At the DFT-LDA level, the (010) surface of PbZnS2 (Cm) (3.7 Å film) shows an electron affinity of 3.3 eV.
According to DFT (r2SCAN), WMo2C3 (tungsten molybdenum carbide) (#187) has an energy of formation of -0.2 eV per atom.
At the r2SCAN+rVV10 level, Sb_Se in MoSSe (#187) ((0001)-oriented, in-plane biaxial strain of +2%, 1 of 8 sites doped) shows a largest spin moment on one atom of 0.131 μB.
At the revPBE level, a sheet of Ge4Se3S shows an ionization potential of 4.5 eV.